Calculated properties

| Crystal | Case | Theory | Remark | Result |
|---|---|---|---|---|
| amorphous indium gallium zinc oxide with an atomic ratio of In:Ga:Zn = 2:3:1 | O atom (bonded to 2 In and 1 Ga; 3.32 Å from the defect) at an O vacancy holding one H (charge -1; as H on metal; the missing O was bonded to 2 In and 1 Ga; nearest metals In at 1.6 Å, Ga at 2.4 Å, In at 2.4 Å, Ga at 2.8 Å and Zn at 3.1 Å) | HSE06 on r2SCAN geometries | such values missed their lab check; a learned potential made the glass; metals trap two of the electrons, and in HSE06 such forms are almost never as stable as charge +1 | electric quadrupole coupling constant C_Q of the O-17 nucleus 4.71 MHz |
| a-InGaZnO4 (cooling rate 3 K/ps) | O atom (bonded to 2 Ga and 1 Zn; to 1 In and 2 Ga without the defect; 3.48 Å from the defect) at interstitial H (charge -1; as a hydroxyl; nearest metals Zn at 2.5 Å, In at 2.5 Å, Zn at 2.5 Å, In at 2.6 Å and Zn at 2.6 Å) | r2SCAN | such values missed their lab check; a learned potential made the glass; it may ionize in a larger cell; metals trap two of the electrons, and in HSE06 such forms are almost never as stable as charge +1; includes a lasting rearrangement of the glass | electric quadrupole coupling constant C_Q of the O-17 nucleus 5.28 MHz; quadrupolar asymmetry parameter ηQ 0.70 |
| amorphous GaZnO_x (Ga/Zn = 1/1) | O atom (bonded to 3 Ga; 3.62 Å from the defect) at interstitial H (charge +1; as a hydroxyl; nearest metals Ga at 2.4 Å, Zn at 2.4 Å, Ga at 3.0 Å, Zn at 3.1 Å and Zn at 3.5 Å) | r2SCAN | such values missed their lab check; a learned potential made the glass | electric quadrupole coupling constant C_Q of the O-17 nucleus 4.18 MHz; quadrupolar asymmetry parameter ηQ 0.17 |
| amorphous In-Zn oxide (In:Zn = 2:1) | O atom (bonded to 3 In and 1 Zn; 3.19 Å from the defect) at an O vacancy (charge +2; the missing O was bonded to 2 In and 2 Zn; nearest metals Zn at 2.0 Å, In at 2.2 Å, Zn at 2.3 Å, In at 2.4 Å and In at 3.6 Å) | LAK on r2SCAN geometries | such values missed their lab check; a learned potential made the glass; includes a lasting rearrangement of the glass | electric quadrupole coupling constant C_Q of the O-17 nucleus 3.28 MHz |
| amorphous In-Zn oxide (In:Zn = 1:2) | O atom (bonded to 1 In and 3 Zn at 1.91 to 2.08 Å), defect-free, quenched sample 7 | r2SCAN with semicore states | such values missed their lab check; a learned potential made the glass | electric quadrupole coupling constant C_Q of the O-17 nucleus -1.07 MHz |
| amorphous indium gallium zinc oxide with an atomic ratio of In:Ga:Zn = 2:1:3 | O atom (bonded to 1 In, 1 Ga and 1 Zn at 1.84 to 2.08 Å), pristine, quenched model 5 | r2SCAN with semicore states | such values missed their lab check; a learned potential made the glass | electric quadrupole coupling constant C_Q of the O-17 nucleus 4.86 MHz |
| amorphous indium gallium zinc oxide with an atomic ratio of In:Ga:Zn = 1:1:4 | O atom (bonded to 1 In and 3 Zn; 3.80 Å from the defect) at an O vacancy (charge 0; the missing O was bonded to 2 In and 2 Zn; nearest metals In at 1.5 Å, Zn at 1.8 Å, Zn at 2.2 Å, Ga at 3.0 Å and In at 3.1 Å) | r2SCAN | such values missed their lab check; a learned potential made the glass | electric quadrupole coupling constant C_Q of the O-17 nucleus 2.60 MHz; quadrupolar asymmetry parameter ηQ 0.30 |
| amorphous indium gallium zinc oxide with an atomic ratio of In:Ga:Zn = 1:3:6 | O atom (bonded to 2 Ga and 2 Zn; to 2 Ga and 1 Zn without the defect; 2.80 Å from the defect) at an O vacancy (charge 0; the missing O was bonded to 2 Ga and 1 Zn; nearest metals Ga at 1.0 Å, Ga at 2.0 Å, Zn at 2.4 Å, Zn at 3.1 Å and Zn at 3.6 Å) | r2SCAN | such values missed their lab check; a learned potential made the glass | electric quadrupole coupling constant C_Q of the O-17 nucleus -3.86 MHz; quadrupolar asymmetry parameter ηQ 0.38 |